Task: estimate the r2SCAN shifted to the HSE06 gap result for CuSrTeO$_{6}$ (#149).
Answer: RI (long-wavelength limit) 2.42, ion-clamped dielectric constant 5.84, optical constant n at 589 nm 2.93, optical anisotropy Δn in the long-wavelength limit 0.504, Δn at 589 nm 1.051 and photon energy at which the direct absorption coefficient reaches 1 μm⁻¹ 1.75 eV

Task: estimate the r2SCAN meta-GGA result for L21 SnMnRh$_{2}$.
Answer: Sn 5p PDOS per atom integrated over occupied states 2.8 and occupied Sn 5p band center relative to the Fermi level -4.48 eV

Q: What does r2SCAN meta-GGA give for CuAlSi (F-43m)?
A: The enthalpy of formation is -0.09 eV/atom.

Task: estimate the r2SCAN meta-GGA result for La2Pt4AgAl3 (P-4m2).
Answer: calculated bandgap energy 0.00 eV

Task: estimate the r2SCAN meta-GGA result for NaMg$_{2}$Se$_{2}$O$_{7}$H (#62).
Answer: energy above the hull (EAH) 0.0 meV per atom, cohesive energy 4.22 eV/atom and density 3.44 g/cm³

Q: What does r2SCAN+rVV10 give for RhAg$_{2}$TlBr$_{6}$ (#148)?
A: The electron effective mass m* is 0.97 m_e.

Q: What does r2SCAN+rVV10 shifted to the HSE06 gap give for ZnTe (#166)?
A: The RI (long-wavelength limit) is 2.79, the ion-clamped dielectric constant is 7.76, the optical constant n at 589 nm is 3.07, the optical anisotropy Δn in the long-wavelength limit is 0.093, the Δn at 589 nm is 0.181 and the photon energy at which the direct absorption coefficient reaches 1 μm⁻¹ is 2.61 eV.
When ZnTe (F-43m) is measured, the refractive index is 3.1 (single crystal, at 590 nm) and the electronic permittivity is 7.28 (300 K).

Q: What does r2SCAN+U give for CrAgLi$_{2}$Cl$_{6}$ (#146)?
A: The electric field gradient V$_{zz}$ at Ag is 0.62 ×10²¹ V/m², the asymmetry parameter η of the Ag EFG tensor is 0.00, the electric field gradient V$_{zz}$ at Cr is -0.026 ×10²¹ V/m², the asymmetry parameter η of the Cr EFG tensor is 0.00, the magnitude of the Cr quadrupole coupling constant is 0.095 MHz and the Cr NQR frequency ν$_{NQR}$ (highest line) is 0.047 MHz.

Q: What does r2SCAN meta-GGA give for ZnNi$_{8}$Zr$_{3}$ (#160) (remark: metallic, and in good metals electrons carry most of the heat)?
A: The B/G is 2.33, the longitudinal sound velocity v$_{L}$ is 5.81 km/s, the speed of sound (transverse waves) is 3.03 km/s, the average sound speed v$_{avg}$ is 3.39 km/s, the Debye temp. is 427 K and the minimum lattice thermal conductivity κ$_{min}$ is 1.2 W/(m·K).

Q: What does r2SCAN+rVV10 give for C$_{10}$H$_{10}$FNO$_{3}$S (#2)?
A: The energy above the hull (EAH) is 273 meV per atom, the cohesive energy is 4.85 eV/atom and the density is 1.60 g/cm³.

Q: What does r2SCAN meta-GGA give for Al$_{5}$InCa$_{5}$ (#187)?
A: The mean atoms-in-molecules (AIM) basin volume for Ca is 16.4 Å^3, the mean atoms-in-molecules (AIM) basin volume for In is 57.4 Å^3 and the mean atoms-in-molecules (AIM) basin volume for Al is 28.2 Å^3.

Task: estimate the r2SCAN meta-GGA result for Nb2CuSb3 (P-4m2).
Answer: enthalpy of formation -0.22 eV/atom